RPBE predicts that scheelite-type lead molybdate(0 0 1) surface (d_slab = 6.2 Å) has an electron affinity of 3.9 eV.
PBEsol predicts that Cd substituting for Al in AlN [F-43m] (1 in 27) has a net spin moment of the cell of 1 μB and a largest spin moment on one atom of 0.066 μB.
PBE+rVV10L+U gives Si substituting for Al (site 2 of 4) in Al4Se3S [P3m1] (1 in 16) (remark: doubtful) a net spin moment of the cell of 0.102 μB and a largest spin moment on one atom of 0.003 μB.
GFN1-xTB (tight binding) predicts that Si7C [#215] has a density of states within about 0.4 eV of the Fermi level of 0.207 states/eV per atom.
Experimentally, Bi2O2Se (I4/mmm) has an ionisation energy of 5.1 eV (n-type, valence band level). PBEsol gives a (1 0 1) slab of Bi2O2Se (bismuth oxyselenide) [#139] (d_slab = 7.4 Å) an ionization potential of 4.8 eV.
PBEsol predicts that luzonite Al0.25Ga0.75As has a lattice constant a of 5.689 Å.
r2SCAN+D3(BJ) predicts that a 2D sheet of Sb2OS2 (antimony oxysulfide) [#12] (1 monolayer) has an electron affinity of 3.3 eV.
rev-vdW-DF2 gives NbMoS2Se2 [#187] a lattice constant a of 3.312 Å, a lattice constant c of 12.50 Å, a density of 5.746 g/cm³, a mean distance to the nearest neighbour of 2.508 Å and a mean distance from Nb to its 6 nearest neighbours of 2.476 Å.
PBE gives C substituting for N (site 2 of 4) in Hf6ZrN7 [C2/m] (7.14% C) a lattice constant a of 10.19 Å, a lattice constant b of 4.550 Å, a lattice constant c of 7.196 Å, a mean distance from the doped site to its 6 nearest neighbours of 2.259 Å and a change in volume per atom of 0.542 %.
PBE gives ordered In0.8Al0.2P0.4As0.6 [#5] a mean electron effective mass of 0.05 electron masses.
PBE gives the (100) surface of Ru5Ni [Pmn21] (4.1 Å film) a calculated band gap of 0.0 eV.
RPBE gives ordered Zn0.5Cd0.5CO3 [#148] an energy of mixing from CdCO3 and ZnCO3 in the R-3c structure of 0.528 meV/atom.
PBE+D3(BJ) gives a 2D sheet of ScSbSTe2 [#160] (layer count 2) (remark: doubtful) a work function of 3.1 eV.
r2SCAN+D3(BJ) gives the (100) surface of Sr2ZrTiO6 [I4/m] (11.2 Å film) a calculated smallest direct gap of 3.474 eV.
In experiments on bulk La3Ga (Cu3Au type, Pm-3m), the band gap is 0 eV (a metal, no gap). PBE predicts that the (111) surface of La3Ga [Pm-3m] (5.7 Å film) has a calculated band gap of 0.0 eV.
PBEsol predicts that a (10-10) slab of CoAl (cobalt aluminide) [#166] (d_slab = 5.4 Å) has a work function of 4.3 eV.